Calculated properties

HfZrO4 (space group Pc), interstitial O, polar orthorhombic phase, Hf and Zr in alternate (001) planes, charge -2, C1 symmetry by HSE06 at r2SCAN's lattice => mean separation of the defect's oxygen atom from 2 neighbouring zirconium atoms 2.085 angstrom